DFT results

## Mo₃Te₂O₁₅ [Cc]
r²SCAN, of the electrons alone, at long wavelengths results
n: 2.326
optical anisotropy Δn: 0.239

## CaTiF6 [Fm-3m]
r2SCAN results
high-frequency dielectric constant: 2.05
lowest optical phonon frequency at Γ: -15 cm^-1
highest Γ-point phonon frequency including LO–TO splitting: 703 cm^-1

## LaTiTaO₆ [Cm]
r2SCAN results
high-frequency dielectric constant: 4.41

## LiBe₂F₅ [P2₁]
r²SCAN+rVV10 results
computed Eg (direct): 8.35 eV